Q: What does r2SCAN+rVV10 give for AlGa2As3 (space group No. 156) (biaxially strained by +3% in the (0001) plane)?
A: The energy relative to the unstrained structure is 20.31 meV per atom and the mean in-plane normal stress in the tension-positive convention is 4.640 GPa.

Q: What does PET-OMat-S (machine-learned potential) give for Fe5Mn5B4Si2 (space group No. 8) (biaxially strained by -1% in the (001) plane)?
A: The energy relative to the unstrained structure is 2.391 meV per atom and the mean in-plane normal stress in the tension-positive convention is -3.872 GPa.

Task: estimate the PET-OMat-S+D3(BJ) (machine-learned potential) result for wurtzite InN (space group No. 186) (biaxially strained by -0.75% in the (0001) plane).
Answer: energy relative to the unstrained structure 1.327 meV per atom and mean in-plane normal stress in the tension-positive convention -1.818 GPa

Q: What does PET-OMAD-S (machine-learned potential) give for PbSiGe2 (space group No. 156) (biaxially strained by +1% in the (0001) plane)?
A: The energy relative to the unstrained structure is 1.832 meV per atom and the mean in-plane normal stress in the tension-positive convention is 1.116 GPa.

Q: What does GFN1-xTB (tight binding) give for Al2PAs (space group R3m) (-1.5% uniaxial strain along [0001])?
A: The energy relative to the unstrained structure is 1.690 meV per atom and the uniaxial stress (+ tensile, − compressive) is -1.680 GPa.

Task: estimate the DFT-LDA result for TiZrO4 (space group No. 8) (+1.6% axial strain in the [010] direction).
Answer: energy relative to the unstrained structure 1.961 meV per atom and uniaxial stress (+ tensile, − compressive) 3.006 GPa

Q: What does GGA-PBEsol give for Hf2SrBaO6 (space group No. 123) (biaxially strained by -0.75% in the (001) plane) (remark: doubtful)?
A: The energy relative to the unstrained structure is 2.247 meV per atom.

Task: estimate the PBE+D3(BJ) result for epsilon-InSe (space group No. 187) (biaxially strained by +3% in the (0001) plane).
Answer: energy relative to the unstrained structure 10.29 meV per atom and mean in-plane normal stress in the tension-positive convention 1.931 GPa

Task: estimate the CHGNet 0.3.0+D3(BJ) (machine-learned potential) result for VZr11O24 (space group No. 25) (biaxially strained by +3% in the (001) plane).
Answer: energy relative to the unstrained structure 24.73 meV per atom and mean in-plane normal stress in the tension-positive convention 11.05 GPa

Q: What does PET-OMAD-S (machine-learned potential) give for TiO2 (space group No. 154) (+2.4% biaxial strain parallel to (0001), zero out-of-plane strain)?
A: The energy relative to the unstrained structure is 10.79 meV per atom and the mean in-plane normal stress in the tension-positive convention is 3.633 GPa.

Q: What does PBE+D3(BJ) give for orthorhombic tridymite (SiO2) (space group C2221) (+1.2% biaxial strain in the (001) plane)?
A: The energy relative to the unstrained structure is 1.025 meV per atom and the mean in-plane normal stress in the tension-positive convention is 1.005 GPa.

Q: What does GGA-PBE give for SnGeSTe (space group No. 8) (-3% axial strain in the [010] direction)?
A: The energy relative to the unstrained structure is 4.063 meV per atom and the uniaxial stress (+ tensile, − compressive) is -1.533 GPa.

Task: estimate the GGA-PBE result for rock-salt BaSe (space group Fm-3m) (+1.5% biaxial strain in the (001) plane).
Answer: energy relative to the unstrained structure 3.981 meV per atom and mean in-plane normal stress in the tension-positive convention 1.222 GPa

Q: What does GFN1-xTB (tight binding) give for In2PAs (space group No. 122) (biaxially strained by +2.4% in the (100) plane)?
A: The energy relative to the unstrained structure is 5.767 meV per atom and the mean in-plane normal stress in the tension-positive convention is 1.400 GPa.

Q: What does GGA-PBE give for layered hexagonal AlN (biaxially strained by -1.5% in the (10-10) plane)?
A: The energy relative to the unstrained structure is 4.375 meV per atom and the mean in-plane normal stress in the tension-positive convention is -4.752 GPa.

Task: estimate the MACE-MPA-0+D3(BJ) (machine-learned potential) result for cuprite (Cu2O) (+1.5% axial strain in the [111] direction).
Answer: energy relative to the unstrained structure 0.073 meV per atom and uniaxial stress (+ tensile, − compressive) 0.108 GPa